DFT results

alpha-quartz O₂Si [#154], S substitutional on O, charge +1, spin 1/2, about C1 symmetry, nucleus: O with 2 Si at 1.59 to 1.63 Å, 2.87 Å from the atom with the most spin by PBEsol on HSE06 geometries -> isotropic hyperfine parameter a for ¹⁷O -4.60 MHz, electron–nuclear dipolar coupling constant T for ¹⁷O (A∥ = A_iso + 2T) -7.18 MHz, quadrupolar coupling constant χ of oxygen-17 -4.60 MHz, integrated spin magnetization in the atom's Voronoi volume 0.043 electrons
zincblende AsGa, P substitutional on Ga by G₀W₀@r2SCAN + r2SCAN relaxation energies (remark: spin-orbit coupling matters here, and is left out; not converged with the cell's size; not checked against measurements) -> (2+/+) thermodynamic transition level above the valence band edge 0.67 eV, (+/0) thermodynamic transition level above the valence band edge 0.99 eV
3C-CSi [#216], Cd substitutional on C, 1 × 10^20 defects per cm^3, each with charge +1 and 3 unpaired electrons, no phonon scattering by free carriers by r2SCAN + T-matrix and Boltzmann transport (remark: this method missed its lab check on dopants that give free carriers; the defect's scattering is probably a little low; leaves out scattering by the defect's spin or reorientation; may not be converged in the phonon mesh) -> κ_ph at room temperature for a 20 nm phonon-boundary scattering length 28.6 W/m·K, κ_ph at room temperature for a 100 nm phonon-boundary scattering length 61.8 W/m·K, κ_ph at room temperature for a 1000 nm phonon-boundary scattering length 102 W/m·K
fluorine incorporated in place of oxygen in an amorphous In-Zn-O network (In-to-Zn ratio of 5 to 1), O site originally coordinated by three In atoms at 2.09, 2.10 and 2.16 Å by HSE06 (relaxed in HSE06) (remark: a learned potential made the glass; not checked against measurements; one site in one model; may include the glass's own relaxation; the ion has left its site, so it's more like an interstitial near a neutral vacancy) -> (+/-) thermodynamic transition level below the conduction band edge -1.06 eV